First-principles data

[transition-state theory on r²SCAN+rVV10] bare (0001) face of ruthenium, reaction [C6H13S]* + Ru(tmm)(CO)3 → [C6H13S]Ru(tmm)(CO)2* + CO (Ru(tmm)(CO)3 = tricarbonyl(trimethylenemethane)ruthenium) at a full inhibitor layer of hexanethiol (bound by HexSH → C6H13S* + ½ H2; 5.7 per nm²), 1.57 nm² surface unit cell, gas-phase pressure of 10 Pa (remark: not checked against measurements; a higher saddle may lie on the way; a spectator ligand has slipped on or left its metal; from a constrained structure, not a true saddle; with estimated vibrations): base-10 logarithm of the reverse rate coefficient in s⁻¹ at 250 °C = 0.1
[transition-state theory on optB88-vdW//r²SCAN+rVV10] bare (110) face of tungsten, reaction HfCp(NMe2)3 → C11H22HfN3* + H* (by C-H scission; HfCp(NMe2)3 = (cyclopentadienyl)tris(dimethylamido)hafnium) at a full inhibitor layer of CF3COOH (bound by CF3COOH → C2OF3* + O* + ½ H2; 3.4 per nm²), 1.48 nm² surface unit cell, gas-phase pressure of 10 Pa (remark: not checked against measurements; a product has no bond to the surface, and might desorb; with estimated vibrations): base-10 logarithm of the reverse rate coefficient in s⁻¹ at 250 °C = 7.4